Calculations on Ga1 La3 O6 (space group Cmc2₁) with HSE yield a lattice thermal conductivity in its best direction at 300 K by the Boltzmann equation in HSE06 of 3.55 W/(m K).

With HSE, we obtain for Ba2 Cd1 S3 (space group Pnma) a lattice thermal conductivity in its best direction at 300 K by the Boltzmann equation in HSE06 of 1.90 W/(m K).

Calculations on chalcopyrite ZnSiAs₂ with HSE yield a lattice thermal conductivity in its best direction at 300 K by the Boltzmann equation in HSE06 of 21.26 W/(m K).

With HSE, we obtain for Ir1 Mn1 O4 (space group I4₁md) (temperature: 300) (remark: without scattering by spins) a lattice thermal conductivity in its best direction at 300 K by the Boltzmann equation in HSE06 of 62.34 W/(m K), a mean lattice thermal conductivity with one isotope of each element at 300 K by the Boltzmann equation in HSE06 of 54.74 W/(m K), a lattice thermal conductivity along a at 300 K by the Boltzmann equation in HSE06 of 50.39 W/(m K), a lattice thermal conductivity along b at 300 K by the Boltzmann equation in HSE06 of 50.39 W/(m K) and a lattice thermal conductivity along c at 300 K by the Boltzmann equation in HSE06 of 62.34 W/(m K).

With HSE, we obtain for MgP4 (space group P21/c) a lattice thermal conductivity in its best direction at 300 K by the Boltzmann equation in HSE06 of 9.28 W/(m K).

Calculations on O5 Te1 Zn2 (space group C2/c) with HSE yield a lattice thermal conductivity in its best direction at 300 K by the Boltzmann equation in HSE06 of 4.24 W/(m K).

Calculations on B2 Mg1 O4 (space group Pbcn) (temperature: 300) with HSE yield a lattice thermal conductivity in its best direction at 300 K by the Boltzmann equation in HSE06 of 12.22 W/(m K), a mean lattice thermal conductivity with one isotope of each element at 300 K by the Boltzmann equation in HSE06 of 7.05 W/(m K), a share of the heat-carrying phonons' scattering that is by four-phonon collisions at 300 K by the Boltzmann equation in HSE06 of 12.0 %, a free path beyond which half of the heat is carried at 300 K by the Boltzmann equation in HSE06 of 6.5 nm, a lattice thermal conductivity along a at 300 K by the Boltzmann equation in HSE06 of 3.74 W/(m K) and a lattice thermal conductivity along b at 300 K by the Boltzmann equation in HSE06 of 12.22 W/(m K).

Calculations on Y4N2S3 (space group C2/m) with HSE yield a lattice thermal conductivity in its best direction at 300 K by the Boltzmann equation in HSE06 of 13.37 W/(m K).

Calculations on Al2 O7 Si2 (space group C2/c) (temperature: 300) with HSE yield a lattice thermal conductivity in its best direction at 300 K by the Boltzmann equation in HSE06 of 23.59 W/(m K), a mean lattice thermal conductivity with one isotope of each element at 300 K by the Boltzmann equation in HSE06 of 21.74 W/(m K), a share of the heat-carrying phonons' scattering that is by four-phonon collisions at 300 K by the Boltzmann equation in HSE06 of 8.9 %, a free path beyond which half of the heat is carried at 300 K by the Boltzmann equation in HSE06 of 136.1 nm, a lattice thermal conductivity along a at 300 K by the Boltzmann equation in HSE06 of 21.01 W/(m K) and a lattice thermal conductivity along b at 300 K by the Boltzmann equation in HSE06 of 20.47 W/(m K).

With HSE, we obtain for CaV3O7 (space group Pnma) (temperature: 300) (remark: without scattering by spins) a lattice thermal conductivity in its best direction at 300 K by the Boltzmann equation in HSE06 of 6.60 W/(m K), a mean lattice thermal conductivity with one isotope of each element at 300 K by the Boltzmann equation in HSE06 of 5.05 W/(m K), a lattice thermal conductivity along a at 300 K by the Boltzmann equation in HSE06 of 2.01 W/(m K), a lattice thermal conductivity along b at 300 K by the Boltzmann equation in HSE06 of 6.60 W/(m K) and a lattice thermal conductivity along c at 300 K by the Boltzmann equation in HSE06 of 6.33 W/(m K).

With HSE, we obtain for FeTi2O5 (space group Cmcm) (temperature: 300) (remark: without scattering by spins) a lattice thermal conductivity in its best direction at 300 K by the Boltzmann equation in HSE06 of 7.96 W/(m K), a mean lattice thermal conductivity with one isotope of each element at 300 K by the Boltzmann equation in HSE06 of 7.26 W/(m K), a lattice thermal conductivity along a at 300 K by the Boltzmann equation in HSE06 of 7.96 W/(m K), a lattice thermal conductivity along b at 300 K by the Boltzmann equation in HSE06 of 6.96 W/(m K) and a lattice thermal conductivity along c at 300 K by the Boltzmann equation in HSE06 of 6.82 W/(m K).

Calculations on O20 Sn7 Ti3 (space group Amm2) (temperature: 300) with HSE yield a lattice thermal conductivity in its best direction at 300 K by the Boltzmann equation in HSE06 of 7.18 W/(m K), a mean lattice thermal conductivity with one isotope of each element at 300 K by the Boltzmann equation in HSE06 of 6.74 W/(m K), a share of the heat-carrying phonons' scattering that is by four-phonon collisions at 300 K by the Boltzmann equation in HSE06 of 14.5 %, a free path beyond which half of the heat is carried at 300 K by the Boltzmann equation in HSE06 of 29.7 nm, a lattice thermal conductivity along a at 300 K by the Boltzmann equation in HSE06 of 7.18 W/(m K) and a lattice thermal conductivity along b at 300 K by the Boltzmann equation in HSE06 of 6.89 W/(m K).

With HSE06+D3, we obtain for Bi2 S2 Te1 (space group R3m) (temperature: 300) a lattice thermal conductivity in its best direction at 300 K by the Boltzmann equation in HSE06 of 2.41 W/(m K), a mean lattice thermal conductivity with one isotope of each element at 300 K by the Boltzmann equation in HSE06 of 1.99 W/(m K), a share of the heat-carrying phonons' scattering that is by four-phonon collisions at 300 K by the Boltzmann equation in HSE06 of 7.1 %, a free path beyond which half of the heat is carried at 300 K by the Boltzmann equation in HSE06 of 31.4 nm, a lattice thermal conductivity along a at 300 K by the Boltzmann equation in HSE06 of 2.41 W/(m K) and a lattice thermal conductivity along b at 300 K by the Boltzmann equation in HSE06 of 2.41 W/(m K).

With HSE, we obtain for ilmenite-type ZnSnO₃ a lattice thermal conductivity in its best direction at 300 K by the Boltzmann equation in HSE06 of 7.25 W/(m K).

With HSE, we obtain for Al1 Ga2 N3 (space group Imm2) a lattice thermal conductivity in its best direction at 300 K by the Boltzmann equation in HSE06 of 152.21 W/(m K) and a rise in the lattice thermal conductivity in HSE06 at 300 K with one isotope of each element of 8.0 %.

With HSE, we obtain for Al1 Li1 Se2 (space group I-42d) a lattice thermal conductivity in its best direction at 300 K by the Boltzmann equation in HSE06 of 14.43 W/(m K).

With HSE, we obtain for As1 Mg2 N3 (space group Cmc2₁) (temperature: 300) a lattice thermal conductivity in its best direction at 300 K by the Boltzmann equation in HSE06 of 50.98 W/(m K), a mean lattice thermal conductivity with one isotope of each element at 300 K by the Boltzmann equation in HSE06 of 45.80 W/(m K), a share of the heat-carrying phonons' scattering that is by four-phonon collisions at 300 K by the Boltzmann equation in HSE06 of 2.3 %, a free path beyond which half of the heat is carried at 300 K by the Boltzmann equation in HSE06 of 145.6 nm, a lattice thermal conductivity along a at 300 K by the Boltzmann equation in HSE06 of 40.43 W/(m K) and a lattice thermal conductivity along b at 300 K by the Boltzmann equation in HSE06 of 42.17 W/(m K).

Calculations on Ba1 Mg2 O8 P2 (space group R-3) (temperature: 300) with HSE yield a lattice thermal conductivity in its best direction at 300 K by the Boltzmann equation in HSE06 of 4.38 W/(m K), a mean lattice thermal conductivity with one isotope of each element at 300 K by the Boltzmann equation in HSE06 of 3.53 W/(m K), a share of the heat-carrying phonons' scattering that is by four-phonon collisions at 300 K by the Boltzmann equation in HSE06 of 10.4 %, a free path beyond which half of the heat is carried at 300 K by the Boltzmann equation in HSE06 of 6.0 nm, a lattice thermal conductivity along a at 300 K by the Boltzmann equation in HSE06 of 4.38 W/(m K) and a lattice thermal conductivity along b at 300 K by the Boltzmann equation in HSE06 of 4.38 W/(m K).

Calculations on O9 Ta2 Zn4 (space group P-3c1) (temperature: 300) with HSE yield a lattice thermal conductivity in its best direction at 300 K by the Boltzmann equation in HSE06 of 2.95 W/(m K), a mean lattice thermal conductivity with one isotope of each element at 300 K by the Boltzmann equation in HSE06 of 2.81 W/(m K), a share of the heat-carrying phonons' scattering that is by four-phonon collisions at 300 K by the Boltzmann equation in HSE06 of 16.1 %, a free path beyond which half of the heat is carried at 300 K by the Boltzmann equation in HSE06 of 19.8 nm, a lattice thermal conductivity along a at 300 K by the Boltzmann equation in HSE06 of 2.68 W/(m K) and a lattice thermal conductivity along b at 300 K by the Boltzmann equation in HSE06 of 2.68 W/(m K).

With HSE, we obtain for Li2BaMg(PO4)2 (space group P-3) a lattice thermal conductivity in its best direction at 300 K by the Boltzmann equation in HSE06 of 2.73 W/(m K).

Experiment gives CaMg(CO3)2 (R-3) a thermal conductivity of 4.7 W/(m K) (dolomite, single crystal, in the basal plane, 298 K). Calculations on dolomite CaMg(CO3)2 (space group R-3) (temperature: 300) with HSE yield a lattice thermal conductivity in its best direction at 300 K by the Boltzmann equation in HSE06 of 7.37 W/(m K), a mean lattice thermal conductivity with one isotope of each element at 300 K by the Boltzmann equation in HSE06 of 7.01 W/(m K), a share of the heat-carrying phonons' scattering that is by four-phonon collisions at 300 K by the Boltzmann equation in HSE06 of 14.5 %, a free path beyond which half of the heat is carried at 300 K by the Boltzmann equation in HSE06 of 16.4 nm, a lattice thermal conductivity along a at 300 K by the Boltzmann equation in HSE06 of 7.37 W/(m K) and a lattice thermal conductivity along b at 300 K by the Boltzmann equation in HSE06 of 7.37 W/(m K).

Calculations on olivine LiFePO₄ (temperature: 300) with HSE (remark: without scattering by spins) yield a lattice thermal conductivity in its best direction at 300 K by the Boltzmann equation in HSE06 of 3.37 W/(m K), a mean lattice thermal conductivity with one isotope of each element at 300 K by the Boltzmann equation in HSE06 of 2.58 W/(m K), a lattice thermal conductivity along a at 300 K by the Boltzmann equation in HSE06 of 1.81 W/(m K), a lattice thermal conductivity along b at 300 K by the Boltzmann equation in HSE06 of 3.37 W/(m K) and a lattice thermal conductivity along c at 300 K by the Boltzmann equation in HSE06 of 2.52 W/(m K).

With HSE, we obtain for Au2 Mg1 O4 (space group I4₁/amd) a lattice thermal conductivity in its best direction at 300 K by the Boltzmann equation in HSE06 of 44.03 W/(m K).

Calculations on Ag2 Cd1 S2 Se2 Sn1 (space group C2) (temperature: 300) with HSE yield a lattice thermal conductivity in its best direction at 300 K by the Boltzmann equation in HSE06 of 1.04 W/(m K), a mean lattice thermal conductivity with one isotope of each element at 300 K by the Boltzmann equation in HSE06 of 0.95 W/(m K), a share of the heat-carrying phonons' scattering that is by four-phonon collisions at 300 K by the Boltzmann equation in HSE06 of 28.1 %, a free path beyond which half of the heat is carried at 300 K by the Boltzmann equation in HSE06 of 40.3 nm, a lattice thermal conductivity along a at 300 K by the Boltzmann equation in HSE06 of 0.96 W/(m K) and a lattice thermal conductivity along b at 300 K by the Boltzmann equation in HSE06 of 0.97 W/(m K).

Calculations on stannite Cu₂MgSnS₄ with HSE yield a lattice thermal conductivity in its best direction at 300 K by the Boltzmann equation in HSE06 of 5.61 W/(m K).

Calculations on CuCo4InSe8 (space group F-43m) with HSE yield a lattice thermal conductivity in its best direction at 300 K by the Boltzmann equation in HSE06 of 9.60 W/(m K).

Calculations on Pm2 S3 (space group R-3c) with HSE yield a lattice thermal conductivity in its best direction at 300 K by the Boltzmann equation in HSE06 of 4.33 W/(m K).

Calculations on O7 Te3 Tl2 (space group P-1) (temperature: 300) with HSE06+D3 yield a lattice thermal conductivity in its best direction at 300 K by the Boltzmann equation in HSE06 of 1.09 W/(m K), a mean lattice thermal conductivity with one isotope of each element at 300 K by the Boltzmann equation in HSE06 of 0.81 W/(m K), a share of the heat-carrying phonons' scattering that is by four-phonon collisions at 300 K by the Boltzmann equation in HSE06 of 16.8 %, a free path beyond which half of the heat is carried at 300 K by the Boltzmann equation in HSE06 of 3.2 nm, a lattice thermal conductivity along a at 300 K by the Boltzmann equation in HSE06 of 1.06 W/(m K) and a lattice thermal conductivity along b at 300 K by the Boltzmann equation in HSE06 of 0.80 W/(m K).

Calculations on wolframite-type ScTaO₄ with HSE yield a lattice thermal conductivity in its best direction at 300 K by the Boltzmann equation in HSE06 of 12.08 W/(m K).

With HSE, we obtain for Ag1 Cr1 O4 (space group P-1) (temperature: 300) (remark: without scattering by spins) a lattice thermal conductivity in its best direction at 300 K by the Boltzmann equation in HSE06 of 1.83 W/(m K), a mean lattice thermal conductivity with one isotope of each element at 300 K by the Boltzmann equation in HSE06 of 1.23 W/(m K), a lattice thermal conductivity along a at 300 K by the Boltzmann equation in HSE06 of 0.85 W/(m K), a lattice thermal conductivity along b at 300 K by the Boltzmann equation in HSE06 of 0.95 W/(m K) and a lattice thermal conductivity along c at 300 K by the Boltzmann equation in HSE06 of 1.05 W/(m K).

Calculations on orthorhombic CaZrO3 (space group Pnma) with HSE yield a lattice thermal conductivity in its best direction at 300 K by the Boltzmann equation in HSE06 of 4.60 W/(m K).

When ZnGa2O4 (Fd-3m) is measured, the thermal conductivity is 22.13 W/(m K) (spinel, single crystal, 298 K). With HSE, we obtain for ZnGa₂O₄ spinel (temperature: 300, grain: 20) a lattice thermal conductivity in its best direction at 300 K by the Boltzmann equation in HSE06 of 23.34 W/(m K), a mean lattice thermal conductivity with one isotope of each element at 300 K by the Boltzmann equation in HSE06 of 23.77 W/(m K), a share of the heat-carrying phonons' scattering that is by four-phonon collisions at 300 K by the Boltzmann equation in HSE06 of 4.0 %, a free path beyond which half of the heat is carried at 300 K by the Boltzmann equation in HSE06 of 182.5 nm, a lattice thermal conductivity along a at 300 K by the Boltzmann equation in HSE06 of 23.34 W/(m K) and a lattice thermal conductivity along b at 300 K by the Boltzmann equation in HSE06 of 23.34 W/(m K).